At the r²SCAN level, tetragonal NaBH4 (P42/nmc) shows an elastic constant (C11) of 44.2 GPa, an elastic constant (C12) of 7.7 GPa, an elastic constant (C13) of 12.0 GPa, an elastic constant (C33) of 49.2 GPa, an elastic constant (C44) of 9.9 GPa and an elastic constant (C66) of 8.9 GPa. According to r2SCAN shifted to the HSE06 gap + SOC, KPbIF2 (Cmcm) has a refractive index at 589 nm (along a) of 2.07, a refractive index at 589 nm (along b) of 1.97 and a refractive index at 589 nm (along c) of 2.04.